{"formula": "β-Ga2O3", "sg": "C2/m, monoclinic", "case": "complex of the Ga vacancy and a substitutional F impurity at the O site, charge 0, spin 1, on the Ga site with 4 O at a mean 1.84 Å and the O site with 3 Ga at a mean 1.91 Å, about C1 symmetry, nucleus: Ga with 6 O at 1.92 to 2.10 Å, 1.98 Å from the atom with the most spin, mean of 2 alike", "xc": "HSE06 hybrid DFT", "⁶⁹Ga quadrupole coupling constant [MHz]": 11.8, "EFG asymmetry parameter η": 0.27, "∫(ρ↑ − ρ↓) dV over the atom's Voronoi cell [electrons]": -0.007, "site-projected net spin of s character (PAW sphere) [electrons]": -0.005, "p-orbital spin population in the atom's PAW sphere [electrons]": -0.008, "d-orbital spin population in the atom's PAW sphere [electrons]": 0.001}
{"formula": "TiSi2", "sg": "Fddd, orthorhombic", "case": "structure type C54, axis convention c > a > b, tensile axis [100], other σij = 0", "xc": "RPBE", "remark": "not checked against measurements", "engineering strain corresponding to the ideal tensile strength [%]": 11.6}